compound  system  theory  remark  result
aqueous-phase reaction of OH⁻ and N(CH₃)₄⁺ with the silicon cluster model SiF₃-SiH₃ that breaks the Si–Si bond  3 additional explicit water molecules, 1 M preassociated etchant, associative pathway  r²SCAN-D4/SMD//B3LYP-D4  this method missed its lab check  ΔG(separated reactants → reactant complex) at 25 °C 26.4 kJ mol⁻¹; Gibbs free energy at 25 °C of adduct intermediate Int1 referenced to the infinitely separated reactants -72.6 kJ mol⁻¹; Gibbs free energy of TS2 (Si–Si bond cleavage) relative to the separated reactants at 25 °C -0.4 kJ mol⁻¹; relative Gibbs energy ΔG of INT2 (bond cleaved, incoming group bound to the central atom, 25 °C, separated reactants as zero) -27.9 kJ mol⁻¹; G_rel of the 3rd TS (2 H transfers, T = 25 °C, separated reactants as reference) -24.8 kJ mol⁻¹; relative Gibbs energy of the post-reaction complex (25 °C, separated reactants as zero) -178.0 kJ mol⁻¹
the aqueous oxidation of the Si-Ge bond of SiH2-Ge on an edge of a ten-atom cage cut from silicon and capped with H, as on a (100) face, with Si elsewhere (a cluster model of SiGe) by peracetic acid  3 further explicit waters, etchant at 1 mol/L, one-step oxidation  ωB97M-V/SMD//B3LYP-D4  this method missed its lab check  ΔG(separated reactants → reactant complex) at 25 °C 22.1 kJ mol⁻¹; relative Gibbs energy of the post-reaction complex (25 °C, separated reactants as zero) -380.3 kJ mol⁻¹
aqueous cleavage of the Si-O bond of the silicon oxynitride cluster model Si(NH₂)₃-OSiH₃ by two HF  3 additional explicit water molecules, 1 M preassociated etchant, associative pathway  r²SCAN-D4/SMD//B3LYP-D4  this method missed its lab check  ΔG(separated reactants → reactant complex) at 25 °C -12.7 kJ mol⁻¹; Gibbs free energy of the first transition state (Si-F bond formation and H transfer) relative to the separated reactants at 25 °C -1.3 kJ mol⁻¹; Gibbs free energy at 25 °C of adduct intermediate Int1 referenced to the infinitely separated reactants -55.4 kJ mol⁻¹; ΔG of TS2 vs. separated reactants (H transfer, 25 °C) -48.5 kJ mol⁻¹; ΔG(separated reactants → adduct Int2) at 25 °C -78.8 kJ mol⁻¹; free-energy change at 25 °C on going from the isolated reactants to the third transition state (formation of the Si-F bond) -54.9 kJ mol⁻¹
aqueous cleavage of the Ge-H bond of GeH2(GeH3)-H (a cluster model of germanium) by F⁻ with NH4⁺  microsolvated by 3 additional H2O, c(preassociated etchant) = 1 mol/L, direct path without an adduct  PBE0-D3(BJ)/SMD//B3LYP-D4  this method missed its lab check  ΔG(separated reactants → reactant complex) at 25 °C 26.2 kJ mol⁻¹; activation free energy ΔG‡ for Ge–H scission with Ge–F bond formation and H transfer at 25 °C (referenced to infinitely separated reactants) 141.3 kJ mol⁻¹; relative Gibbs energy of the post-reaction complex (25 °C, separated reactants as zero) 55.6 kJ mol⁻¹